* SnAlSc₂C in No. 123: r2SCAN G-modulus 68.3 GPa, E 170 GPa, ν 0.24, crystal density 4.82 g/cm^3, B 110 GPa, AU 0.35
* W₂Ca₂SrBa₃O₁₂ in No. 1: r2SCAN mean atomic volume 14.6 Å^3/atom
* Rh₂Ni₂ZrHf₂As₄ in No. 6: r2SCAN DOS at EF with SOC 0.63 per eV per atom
* MnTlBr₂F in No. 123: r²SCAN+U+rVV10 shifted to the HSE06 gap real part of the refractive index at 589 nm with the electric field perpendicular to c 2.23, refractive index n in the crystallographic c direction at λ = 589 nm 2.13
* Pu₂AsON in No. 156: r2SCAN magnitude of the Pu spin magnetic moment with spin-orbit coupling 3.56 Bohr magnetons, magnitude of the As spin magnetic moment with spin-orbit coupling 0.27 Bohr magnetons, magnitude of the N spin magnetic moment with spin-orbit coupling 0.25 Bohr magnetons, total spin magnetization with SOC 7.73 μB per formula unit
* Li₂VO₆P in No. 33: r2SCAN ΔEf -2.52 eV atom⁻¹
* AuPt₅Sc₂ in No. 55: r2SCAN mean atomic volume 16.0 Å^3/atom
* CrPO₄F in No. 15: r²SCAN+U average partial charge on chromium by Bader partitioning 2.23 e, average partial charge on phosphorus by Bader partitioning 3.90 e, average partial charge on oxygen by Bader partitioning -1.37 e, average partial charge on fluorine by Bader partitioning -0.67 e
* Au₄Sr₃Ba₃ in No. 38: r2SCAN Ba-5d N(EF) per eV per Ba atom 0.85, Sr-4d N(EF) per eV per Sr atom 0.69, Au-5d N(EF) per eV per Au atom 0.037
* PdMgLiSb in No. 216: r2SCAN unscreened free-carrier plasma energy ħω_p 2.23 eV, ħω of the lowest plasmon 15.27 eV, solar absorptivity of the opaque material 56 %, visible light transmittance of a 10 nm film 24 %, absorptive part ε2 of the interband dielectric function averaged from 800 to 2500 nm 10
* Y3Fe5O12 in Ia-3d: r²SCAN+U minimum Fe–O interatomic distance 1.87 angstrom, minimum Y–O interatomic distance 2.36 angstrom
* Pt₂Hf₃Mg in No. 26: r2SCAN number of electrons in occupied 5d states per Hf atom 3.1, normalized first moment of the occupied Hf 5d projected density of states about EF -2.65 eV, number of electrons in occupied 5d states per Pt atom 8.8, normalized first moment of the occupied Pt 5d projected density of states about EF -4.45 eV